First-principles data

We ran ωB97M-V//r²SCAN+rVV10 on the reaction O-Cr(acac)2* + H2O → O-Cr(OH)(acac)* + Hacac (co-reactant's ligand exchange; following O-H* + Cr(acac)3 → O-Cr(acac)2* + Hacac; the grafted Cr is bonded to one O and one OH of the surface) on α-cristobalite SiO2(101) with 4.9 single Si-OH groups per nm² (1.63 nm² surface cell) (remark: not checked against measurements) and found that its adsorption energy before reaction (negative if bound) is -0.80 eV, its energy of reaction between isolated reactants and isolated products is 2.22 eV, its reaction energy from separated reactants to separated products, best site found is 1.61 eV, its E_rxn with the gaseous product still adsorbed, relative to the separated reactants is 0.30 eV and its energy required to desorb the gaseous product is 1.92 eV.